Calculated properties

Formula  Symmetry  Functional  Elastic Debye temperature [K]
RhRbCs<sub>2</sub>F<sub>6</sub>  R-3  DFT (LDA)  160.6